HfIrCuAl (space group F-43m)
functional: r2SCAN meta-GGA
formation enthalpy: -0.72 eV/atom

Sc2InYTe2 (space group P4mm), +1.6% (001) biaxial strain
functional: PET-OMat-S (machine-learned potential)
strain energy Es: 4.291 meV/atom
average of the two in-plane principal stresses (tension taken as positive): 1.534 GPa

RuMn3 (space group Pm-3m)
functional: r2SCAN+SOC
remark: doubtful: a missing or small moment may come from starting with too little spin, or none
near-Fermi-level density of states (DOS, window half-width ≈ 0.2 eV): 1.468 states/eV per atom

CdK2Br2Cl2 (space group C2/m)
functional: r2SCAN meta-GGA
average volume per atom: 30.6 Å^3/atom

InAl2BP4 (space group P3m1)
functional: HSE06 hybrid DFT
calculated smallest valence-to-conduction band gap at the same k-point: 0.876 eV

Cd5Mg2Te7 (space group R3m)
functional: SCAN+rVV10
remark: doubtful: it includes the strain energy of another functional's geometry
formation enthalpy: -0.59 eV/atom

VGe2 (space group I4/mmm), +1.8% shear strain between [001] and [110]
functional: r2SCAN meta-GGA
near-Fermi-level density of states (DOS, window half-width ≈ 0.2 eV): 0.409 states/eV per atom
mean Fermi speed: 5.170 10⁵ m/s
strain energy Es: 2.264 meV/atom
σ_shear: 2.769 GPa

GaB2 (space group P6/mmm)
functional: DFT (PBEsol)
average volume per atom: 9.3 Å^3/atom

Ba2Pd2TeSe (space group C2/m)
functional: optB88-vdW
remark: doubtful: it includes the strain energy of another functional's geometry
formation enthalpy: -1.29 eV/atom

Al2SrGe2O8 (space group P-3)
functional: DD-RSH-CAM
calculated smallest valence-to-conduction band gap at the same k-point: 8.576 eV

ScInAu2Se3S (space group P1)
functional: DFT (PBEsol)
remark: doubtful
mean electronic dielectric constant ε∞: 11.78
long-wavelength index of refraction (isotropic average): 3.432

FeCr3W2 (space group Amm2), using the W2Cr3Mo cell parameters
functional: AM05
total magnetic moment per atom: 0.38 Bohr magnetons per atom

HgPt2Fe (space group P4/mmm)
functional: DFT (PBEsol)
total magnetic moment per atom: 0.89 Bohr magnetons per atom

InAlGaBP4 (space group Pm)
functional: DFT-LDA
formation enthalpy: -0.21 eV/atom

AuInSn (space group F-43m)
functional: SCAN+rVV10
near-Fermi-level density of states (DOS, window half-width ≈ 0.2 eV): 0.275 states/eV per atom
mean Fermi speed: 11.61 10⁵ m/s

HfSi2O6 (space group Cm)
functional: TPSSh
calculated smallest valence-to-conduction band gap at the same k-point: 3.887 eV

V2Ta2Si4SbP3 (space group I4mm)
functional: SevenNet-0 (machine-learned potential)
formation enthalpy: -0.43 eV/atom

Zn5S4Te (space group P3m1), ε_[1-100] = -1%, uniaxial
functional: DFT (PBEsol)
remark: doubtful: the gap is so narrow that the bands may be crossed or inverted
calculated band gap: 0.06 eV

Ti3TeO5 (space group P31m)
functional: r2SCAN+D3(BJ)-ATM
average volume per atom: 16.7 Å^3/atom

InScYN3 (space group P3m1)
functional: WC
average electron effective mass: 0.45 m0

GaB3As2BiSb (space group Cm)
functional: r2SCAN meta-GGA
remark: without LO-TO splitting
highest optical phonon frequency at Γ: 626 1/cm

Ca3SbBr2Cl (space group P4/mmm)
functional: r2SCAN meta-GGA
mean electronic dielectric constant ε∞: 4.407
long-wavelength index of refraction (isotropic average): 2.099
birefringence n∥ − n⊥ relative to the optic axis: 0.041

CsK2P (space group Fm-3m), on the lattice of RbK2P
functional: DFT (PBEsol)
static dielectric constant: 21.0

Si4CGe3 (space group Amm2), at 12 GPa
functional: AM05
near-Fermi-level density of states (DOS, window half-width ≈ 0.2 eV): 0.085 states/eV per atom